DFT results

r2SCAN gives Cr2AlScS6 (#146) an abs(C_Q) for Al of 0.859 MHz and a highest nuclear quadrupole resonance frequency of aluminum of 0.258 MHz.
r2SCAN gives quaternary Heusler AlNiCoMn a bulk elastic modulus of 182 GPa.
r²SCAN+rVV10 gives RbCl5 (Cm) an a-axis hole effective mass of 1.5 m_e, a b-axis hole mass m_h,b of 2.4 m_e and a hole effective mass perpendicular to the ab plane of 11 m_e.
r2SCAN gives YZnGa2Al (I-4m2) an EFG tensor eigenvalue V_zz for Y of 3.12 ×10²¹ V/m², an EFG asymmetry parameter η at the Y site of 0.00, an EFG tensor eigenvalue V_zz for Zn of -2.06 ×10²¹ V/m², an EFG asymmetry parameter η at the Zn site of 0.00, an abs(C_Q) for Zn of 6.07 MHz and a highest nuclear quadrupole resonance frequency of zinc of 1.82 MHz.
r²SCAN+rVV10 shifted to the HSE06 gap predicts that LiAu(IO3)4 (P-1) has a static index of refraction (electronic only) of 2.12, an ε_∞ of 4.48, a refractive index at 589 nm of 2.20, an optical anisotropy Δn in the long-wavelength limit of 0.221, an optical birefringence at 589 nm of 0.260 and an Abbe number (ν_d) of 18.
r2SCAN gives Ca2In3Sn3 (Pmmm) a bare conduction-electron plasma energy E_p of 7.00 eV, a minimum unscreened plasma energy over polarizations of 6.61 eV, a plasmonic quality factor −ε_1/ε_2 at 633 nm of 1.4, an α_s (opaque sample) of 19 %, a luminous transmittance of a 10 nm thick film of 22 % and a mean imaginary dielectric constant ε₂ due to interband transitions at wavelengths of 800 to 2500 nm of 45.
r2SCAN gives Mn2CrGeN (#115) a Cr 3d contribution to N(E_F) in states per eV per Cr atom of 0.38, a Mn 3d contribution to N(E_F) in states per eV per Mn atom of 0.34, a Ge 4s contribution to N(E_F) in states per eV per Ge atom of 0.035, a Ge 4p contribution to N(E_F) in states per eV per Ge atom of 0.29 and a N 2p contribution to N(E_F) in states per eV per N atom of 0.069.
r2SCAN predicts that Ag2Pt3Ni (#164) has a site-projected magnetic moment of Ni of 1.14 μ_B.
r2SCAN gives Sn4Mg2Sr (#15) a plasma energy of 3.08 eV, a √⟨v_F²⟩ of 4.97 ×10⁵ m/s, a ρ_0λ product of 28.3 ×10⁻¹⁶ Ω m², a minimum plasma frequency of 2.50 eV, a ħω_p (max) of 3.73 eV and a product of bulk resistivity and mean free path (ρ_0λ) along the optimal axis of 20.4 ×10⁻¹⁶ Ω m².
r2SCAN predicts that InPt2Ge2 (#12) has a calculated E_g of 0.0 eV.
r2SCAN gives Cu5Sr (#216) an abs. cross section per particle volume (small sphere in water, 400–700 nm) of 23 μm²/μm³ and an abs. cross section per particle volume (small sphere in water, 700–1350 nm) of 4.7 μm²/μm³.
r²SCAN+U predicts that ZnMnO(AsO4) (Pnma) has an energy above hull (E_hull) of 26 meV/atom and a ρ of 4.50 g/cc.
r2SCAN predicts that Pd6NiMn2 (#69) has an average volume of manganese atoms by Bader partitioning of 10.6 Å3, an average volume of nickel atoms by Bader partitioning of 11.6 Å3 and an average volume of palladium atoms by Bader partitioning of 16.1 Å3.
r²SCAN shifted to the HSE06 gap gives Sm2Mo4O15 (P-1) (remark: 4f levels left out) a direct absorption onset at α = 1 μm⁻¹ of 3.89 eV, a calculated offset of the absorption onset above the band gap of 0.04 eV, a direct absorption onset at α = 10 μm⁻¹ of 4.83 eV, a linear absorption coefficient (direct transitions, 589 nm) of 0.00 per μm and an ideal PCE at 0.5 μm absorber thickness (direct transitions only) of 0.1 %.
r2SCAN predicts that PtLi2 (#191) has an average Bader charge of Li of 0.85 e and an average Bader charge of Pt of -1.70 e.
r²SCAN+rVV10 gives Ce2ScI6 (C2/m) a b-axis hole mass m_h,b of 2.3 m_e, a hole effective mass at 11° from the normal to the bc plane of 12 m_e and a m_h* (11° from c) of 29 m_e.